Computed values

rev-vdW-DF2 run on decomposition of adsorbed Ir(acac)2 to adsorbed Ir(acac) and adsorbed acetylacetonate on Ir(211), acac: acetylacetonate (remark: the saddle is mainly another motion than the bond's breaking) finished: Ir-O distance in the transition state (breaking bond) = 3.47 Å, magnitude of the transition state's imaginary frequency (rigid slab) = 58 cm-1, net Bader charge on the adsorbate in the transition state = -0.77 e, zero-point correction to the forward barrier = -0.02 eV
rev-vdW-DF2 run on the reaction Ir(CH3C(O)CHC(CH2)O)(acac)* → Ir(acac)* + CH3C(O)CHC(CH2)O* on Al/Ir-terminated IrAl(110), acac: acetylacetonate (remark: the barrier may be far too high, as the path may not begin at the reactant's lowest pose; DFT didn't follow the whole path) finished: Ir-O distance in the transition state (breaking bond) = 2.07 Å, magnitude of the transition state's imaginary frequency (rigid slab) = 62 cm-1, net Bader charge on the adsorbate in the transition state = -1.27 e, zero-point correction to the forward barrier = -0.04 eV